When beryllium dissolved at low concentration in V<sub>5</sub>Ga<sub>2</sub>C<sub>3</sub> [No. 166] is calculated with r2SCAN, the solution energy of Be on the C site is 2.00 eV, the solution energy of Be on the C site at saturation is 2.24 eV and the volume change per Be atom substituting for C is 3.8 Å³.